{"formula": "TiV3 (001) surface", "sg": "Cmcm, orthorhombic", "case": "10.5 Å film", "xc": "MVS", "density of states within about 0.2 eV of the Fermi level [states/eV per atom]": 1.383}
{"formula": "Sc6Ru5Sn", "sg": "Immm", "case": "(001) surface, 20.3 Å film", "xc": "HSEsol", "density of states within about 0.2 eV of the Fermi level [states/eV per atom]": 0.509}
{"formula": "SrAu2Sn2 (010) surface", "sg": "P2_1/m, monoclinic", "case": "6.9 Å film", "xc": "PBEsol", "density of states within about 0.2 eV of the Fermi level [states/eV per atom]": 0.555}
{"formula": "TaPtSe3Te", "sg": "Cm", "case": "sheet, 2 layers", "xc": "r²SCAN+D3(BJ)", "density of states within about 0.2 eV of the Fermi level [states/eV per atom]": 0.562}
{"formula": "Ca4IrPt (001) surface", "sg": "C2/c, monoclinic", "case": "7.8 Å film", "xc": "PBEsol", "density of states within about 0.2 eV of the Fermi level [states/eV per atom]": 0.575}
{"formula": "Ti6CoSe2", "sg": "P-62m, hexagonal", "xc": "vdW-DF3-opt2", "density of states within about 0.2 eV of the Fermi level [states/eV per atom]": 0.719}
{"formula": "Zr5Se4", "sg": "I4/m, tetragonal", "xc": "PBEsol", "density of states within about 0.2 eV of the Fermi level [states/eV per atom]": 0.644}
{"formula": "NbIrIn", "sg": "P-62m", "case": "(10-10) surface, 13.3 Å film", "xc": "PBEsol", "density of states within about 0.2 eV of the Fermi level [states/eV per atom]": 0.576}
{"formula": "Mn3N2", "case": "(101) film, about 11 Å thick, with Co for the outermost Mn", "xc": "HSE06", "density of states within about 0.2 eV of the Fermi level [states/eV per atom]": 0.215, "spin polarisation near the Fermi level [%]": 7.66, "largest spin moment on one atom [μB]": 3.273}
{"formula": "MgLaIrSi2", "sg": "I-4m2, tetragonal", "xc": "optB86b-vdW", "density of states within about 0.2 eV of the Fermi level [states/eV per atom]": 0.464}
{"formula": "TaW2S3Se3", "sg": "Cm", "case": "sheet, 2 layers", "xc": "LDA", "density of states within about 0.2 eV of the Fermi level [states/eV per atom]": 0.348}
{"formula": "LuCd", "case": "(110)-oriented film, about 13 Å thick", "xc": "PBEsol", "density of states within about 0.2 eV of the Fermi level [states/eV per atom]": 0.902}
{"formula": "HgBi2 (10-10) surface", "sg": "P-3m1, trigonal", "case": "7.8 Å film", "xc": "r2SCAN", "remark": "doubtful", "density of states within about 0.2 eV of the Fermi level [states/eV per atom]": 0.476}
{"formula": "YCuP (110) surface", "sg": "I4_1md, tetragonal", "case": "4.1 Å film", "xc": "PBEsol", "density of states within about 0.2 eV of the Fermi level [states/eV per atom]": 0.598}
{"formula": "Zr5Rh4Cu", "sg": "P4/mmm, tetragonal", "xc": "PBEsol", "density of states within about 0.2 eV of the Fermi level [states/eV per atom]": 0.885}
{"formula": "Ga2PSb", "case": "(010)-oriented film, about 7 Å thick ({11-20} on the underlying hexagonal axes), with Al for the outermost Ga", "xc": "LDA", "remark": "doubtful", "density of states within about 0.2 eV of the Fermi level [states/eV per atom]": 0.399}
{"formula": "L12 Fe3Ni", "sg": "Pm-3m", "xc": "optB86b-vdW", "density of states within about 0.2 eV of the Fermi level [states/eV per atom]": 1.491, "mean Fermi velocity [10⁵ m/s]": 2.406, "spin polarisation near the Fermi level [%]": 14.24, "largest spin moment on one atom [μB]": 1.887}
{"formula": "TaW3 (100) surface", "sg": "Immm, orthorhombic", "case": "9.5 Å film", "xc": "LDA", "density of states within about 0.2 eV of the Fermi level [states/eV per atom]": 0.818}
{"formula": "NbRuCo", "case": "(11-20)-oriented film, about 8 Å thick", "xc": "PBEsol", "density of states within about 0.2 eV of the Fermi level [states/eV per atom]": 0.795}
{"formula": "Sc2InN", "case": "(10-10) film, about 14 Å thick (on the ordered crystal's own axes), with Tl for the outermost In", "xc": "HSE06", "density of states within about 0.2 eV of the Fermi level [states/eV per atom]": 0.487}
{"formula": "MnFe3Co (010) surface", "sg": "Cm, monoclinic", "case": "5.9 Å film", "xc": "HSE06", "density of states within about 0.2 eV of the Fermi level [states/eV per atom]": 0.338, "spin polarisation near the Fermi level [%]": -34.33, "largest spin moment on one atom [μB]": 3.837}
{"formula": "Pd2AuCuSn4", "sg": "P-3m1, trigonal", "xc": "LDA", "remark": "doubtful", "density of states within about 0.2 eV of the Fermi level [states/eV per atom]": 0.380}
{"formula": "Ti3Cu2Al4", "sg": "C2/m, monoclinic", "xc": "HLE17", "density of states within about 0.2 eV of the Fermi level [states/eV per atom]": 0.692}
{"formula": "Ni5Al (10-10) surface", "sg": "P-62m, hexagonal", "case": "14.9 Å film", "xc": "LDA", "density of states within about 0.2 eV of the Fermi level [states/eV per atom]": 1.542, "spin polarisation near the Fermi level [%]": -44.54, "largest spin moment on one atom [μB]": 0.345}
{"formula": "Ba3CaMg (001) surface", "sg": "Cmcm, orthorhombic", "case": "6.2 Å film", "xc": "HSEsol", "density of states within about 0.2 eV of the Fermi level [states/eV per atom]": 0.987}
{"formula": "PtPd3Ni4", "sg": "I4/mmm, tetragonal", "xc": "WC", "density of states within about 0.2 eV of the Fermi level [states/eV per atom]": 1.593, "spin polarisation near the Fermi level [%]": -68.93, "largest spin moment on one atom [μB]": 0.783}
{"formula": "Co3PtNi2", "case": "(100)-oriented film, about 11 Å thick (on the ordered crystal's own axes), with Fe for the outermost Ni", "xc": "r2SCAN", "density of states within about 0.2 eV of the Fermi level [states/eV per atom]": 0.842, "spin polarisation near the Fermi level [%]": -67.09, "largest spin moment on one atom [μB]": 3.136}
{"formula": "TiHfTaSe6", "sg": "Cm, monoclinic", "case": "two-dimensional crystal, 2 layers", "xc": "rVV10", "density of states within about 0.2 eV of the Fermi level [states/eV per atom]": 0.449}
{"formula": "La2Sb (001) surface", "sg": "Pnma, orthorhombic", "case": "5.2 Å film", "xc": "HSE12", "density of states within about 0.2 eV of the Fermi level [states/eV per atom]": 1.333}
{"formula": "Ba3Au", "sg": "R-3m", "case": "(11-20) surface, 13.8 Å film", "xc": "PBEsol", "density of states within about 0.2 eV of the Fermi level [states/eV per atom]": 1.238}
{"formula": "V11Ir (001) surface", "sg": "Immm, orthorhombic", "case": "12.5 Å film", "xc": "OFR2", "density of states within about 0.2 eV of the Fermi level [states/eV per atom]": 1.231}
{"formula": "TiIrPt (11-20) surface", "sg": "P6_3/mmc, hexagonal", "case": "8.7 Å film", "xc": "HSE03+SOC", "density of states within about 0.2 eV of the Fermi level [states/eV per atom]": 0.445}